{"compound": "orthorhombic HfO4Sn", "space_group": "Cmmm, #65", "system": "N_O (next to 1 Hf and 2 Sn), 1/16 substitution", "method": "DFT-HSE06", "remark": "doubtful", "computed largest gap near E_F [eV]": 2.986}
{"compound": "monoclinic Bi2InSbTe6", "space_group": "Pm, #6", "system": "2D sheet, 1L", "method": "PBE+D3(BJ)", "energy of cleavage [J/m2]": 0.5}
{"compound": "AlN", "system": "sheet", "method": "DFT-r2SCAN", "electron affinity [eV]": 2.1}
{"compound": "tetragonal B2CoMn", "space_group": "I-4m2, #119", "method": "DFT-PBEsol", "density of states N(E) averaged over approximately E_F ± 0.4 eV [states/eV per atom]": 0.626, "spin polarisation of the electronic states near the Fermi level [%]": 24.42, "highest spin moment of any atom [Bohr magnetons]": 1.433}
{"compound": "cubic ordered Sc0.75Al0.25N", "space_group": "P-43m, #215", "system": "Ar_i^{0}, relative to the pure elements, supercell of 32 atoms", "method": "PET-OMat-S+D3(BJ) (machine-learned potential)", "formation energy [eV]": 5.2}
{"compound": "tetragonal indium metal (In)", "space_group": "I4/mmm, #139", "system": "(100) slab, 3.8 Å thick film", "method": "DFT (LDA)", "remark": "doubtful", "density of states N(E) averaged over approximately E_F ± 0.2 eV [states/eV per atom]": 0.501}
{"compound": "half-Heusler AuSnY", "system": "Y_Au^{0}, supercell of 24 atoms", "method": "DFT-r2SCAN", "remark": "doubtful: the moment doesn't fit the electron count, so bands are partly filled on this k-mesh", "computed gap between the highest occupied and lowest unoccupied levels [eV]": 0.000}
{"compound": "rhombohedral BiSbSe3", "space_group": "R3m, #160", "system": "2D sheet, 3L", "method": "PBEsol+D3(BJ)", "remark": "doubtful", "electron affinity [eV]": 4.9}
{"compound": "tetragonal InLa2Ni2", "space_group": "P4/mbm, #127", "system": "(101) slab, 3.5 Å thick film", "method": "DFT-PBE", "mean nearest-neighbour distance [angstrom]": 2.632, "film thickness (nucleus to nucleus) [angstrom]": 3.056, "shortest interatomic contact [angstrom]": 2.543}
{"compound": "chalcopyrite ZnGeP2", "space_group": "I-42d", "method": "DFT-PBE", "remark": "doubtful: it includes the strain energy of another functional's geometry", "formation energy per atom [eV/atom]": -0.2, "experiment": "formation enthalpy -96.7 kJ/mol"}
{"compound": "orthorhombic Mo2ReS8W", "space_group": "Pmm2, #25", "system": "Sc_Mo (site 1 of 2), 1/4 substitution", "method": "r2SCAN+D3(BJ)", "remark": "doubtful", "density of states N(E) averaged over approximately E_F ± 0.4 eV [states/eV per atom]": 0.136}
{"compound": "FeAs2", "space_group": "Pnnm", "system": "neutral Ar interstitial, 24-atom cell, Fe-rich", "method": "PET-OMat-S (machine-learned potential)", "formation energy [eV]": 7.8}
{"compound": "hexagonal Mg2Zn", "space_group": "P-62m, #189", "method": "DFT-PBE", "volume per atom [Å³/atom]": 20}
{"compound": "hexagonal titanium monoaluminide (TiAl)", "space_group": "P-6m2, #187", "system": "Al_Ti^{0}, supercell of 36 atoms", "method": "revTPSS", "density of states N(E) averaged over approximately E_F ± 0.4 eV [states/eV per atom]": 0.930}
{"compound": "H4NF", "space_group": "P63mc", "method": "PBE0@PBE", "computed largest gap near E_F [eV]": 8.802, "computed gap between the highest occupied and lowest unoccupied levels [eV]": 8.802}
{"compound": "trigonal Cd2ClP", "space_group": "P3m1, #156", "method": "PBE+D3(BJ)", "volume per atom [Å³/atom]": 28}
{"compound": "orthorhombic CdHg3MgS5", "space_group": "Imm2, #44", "system": "(100) slab, 4.1 Å thick film", "method": "DFT-r2SCAN", "computed energy band gap [eV]": 1.8}
{"compound": "trigonal Ga2In2SSe3", "space_group": "P3m1, #156", "system": "P_S, 1/4 substitution", "method": "revPBE+D3", "remark": "doubtful: it includes the strain energy of another functional's geometry", "substitution energy [eV]": 1.3}
{"compound": "SnO", "space_group": "Pmn21", "system": "F substituting for O, under -0.5% of biaxial strain in the (010) plane, 25% F", "method": "DFT (LDA)", "computed largest gap near E_F [eV]": 1.080, "computed gap between the highest occupied and lowest unoccupied levels [eV]": 0.000, "experiment": "undoped SnO (P4/nmm): band gap 0.7 eV"}
{"compound": "In2Ga2PSb2As", "space_group": "P1", "method": "DFT-PBE", "enthalpy of mixing ΔH_mix from the C2 end members In2Ga2PAs3 and In2Ga2PSb3 [meV atom⁻¹]": 3.671}
{"compound": "trigonal Al3As2P", "space_group": "P3m1, #156", "system": "Be_Al (site 2 of 6), 1/18 substitution", "method": "DFT (LDA)", "lattice constant a [angstrom]": 3.921, "lattice constant c [angstrom]": 19.23, "average bond length at the dopant site (4 nearest neighbors) [angstrom]": 2.249, "lattice volume change on a per-atom basis [%]": -1.590}
{"compound": "hafnium(IV) selenide (HfSe2)", "system": "2D sheet, -0.8% in-plane biaxial strain", "method": "DFT-PBEsol", "electron affinity [eV]": 5.1}
{"compound": "monoclinic C5GePb2Si4", "space_group": "Cm, #8", "method": "DFT-PBEsol", "computed energy band gap [eV]": 0.0}
{"compound": "HfZr3N4", "space_group": "Pm-3m", "method": "DFT-r2SCAN", "K_0 [GPa]": 271}
{"compound": "orthorhombic AlB3N2P2", "space_group": "Imm2, #44", "method": "DFT-PBE", "volume per atom [Å³/atom]": 14}
{"compound": "triclinic AlAs3GaIn", "space_group": "P1, #1", "method": "WC", "directionally averaged hole effective mass (harmonic mean) [m₀]": 0.101}
{"compound": "trigonal MoN2V", "space_group": "P-3m1, #164", "system": "P_N, 1/18 substitution", "method": "DFT-PBEsol", "lattice constant a [angstrom]": 2.806, "lattice constant c [angstrom]": 5.493, "average bond length at the dopant site (6 nearest neighbors) [angstrom]": 2.252, "lattice volume change on a per-atom basis [%]": 2.871}
{"compound": "rhombohedral ordered Cd0.2Zn0.8S", "space_group": "R3m, #160", "system": "(11-20) slab, 7.7 Å thick film", "method": "DFT-PBEsol", "ionisation energy [eV]": 6.1}
{"compound": "trigonal NbS7SeTa3", "space_group": "P3m1, #156", "system": "I_Se, 1/4 substitution", "method": "PBE+D3(BJ)", "remark": "doubtful", "density of states N(E) averaged over approximately E_F ± 0.4 eV [states/eV per atom]": 0.603}
{"compound": "monoclinic Ba2MnO3", "space_group": "C2/c, #15", "system": "(001) slab, 12.7 Å thick film", "method": "DFT-PBE", "remark": "not the ground state", "ionisation energy [eV]": 2.2}
{"compound": "tetragonal antimony oxysulfide (Sb2OS2)", "space_group": "P4/nmm, #129", "system": "2D sheet, 2L", "method": "DFT (LDA)", "ionisation energy [eV]": 4.7}
{"compound": "monoclinic Hg2Pd3PtTe6", "space_group": "C2/m, #12", "method": "DFT-PBEsol", "remark": "doubtful", "formation energy per atom [eV/atom]": -0.3}